First-principles data

Within transition-state theory on r2SCAN+rVV10, the reaction Al-N + NH3 → Al-NH2 + H-N of one molecule with one Al-N bond in vitreous Al3O3N (attack at Al with 2 O and 2 N nearest neighbors, breaking a typical 1.92 Å bond to N, which has 4 Al neighbors and bond angles of 100°, 101° and 113° with that bond) (remark: not checked against measurements; a learned potential made the glass; other bonds change too; may be several orders of magnitude too high; the search is unsure in glasses with a metal; includes the molecule's move from another atom, where it may react more easily; rough, as the saddle's unstable mode wasn't resolved; no tunnelling or back reaction) is found to have a log10 of the rate constant in s⁻¹ (once the molecule is beside the bond, 25 °C) of -17.4. outward migration of sulfur at the Si/Ti-terminated (0001) surface of Ti5Si3 (2.1 × 10¹⁴ S atoms/cm², migration from the most favorable site 2.15–4.3 Å deep to the most favorable one no deeper than 2.15 Å) was studied in rev-vdW-DF2 + harmonic transition-state theory (remark: not checked against measurements), where its log10 of the rate constant in s⁻¹ (200 °C) equals -26.8, its log10 of the rate constant in s⁻¹ (300 °C) equals -19.9 and its log10 of the rate constant in s⁻¹ (400 °C) equals -15.0. H out-diffusion at the Mo(111) surface (5 H per cell (9.7 nm⁻²), the most weakly bound one diffusing out from its most stable site within 2.15 Å depth to the most stable surface site while the others stay on the surface, no tunneling) was studied in RPBE + harmonic transition-state theory on rescaled rev-vdW-DF2 geometries and vibrations (remark: not checked against measurements), where its log10 of the rate constant in s⁻¹ (200 °C) equals 10.7, its log10 of the rate constant in s⁻¹ (300 °C) equals 11.1 and its log10 of the rate constant in s⁻¹ (400 °C) equals 11.5. Within rev-vdW-DF2 + harmonic transition-state theory, outward diffusion of H at the Mo/Si-terminated tetragonal MoSi2(110) surface (H at 1.9 at./nm², from its strongest binding site 2.15 to 4.3 Å under the surface to its strongest up to 2.15 Å under it, uncorrected for tunneling) (remark: not checked against measurements) is found to have a log10 of the rate constant in s⁻¹ (200 °C) of 8.2, a log10 of the rate constant in s⁻¹ (300 °C) of 9.1 and a log10 of the rate constant in s⁻¹ (400 °C) of 9.7.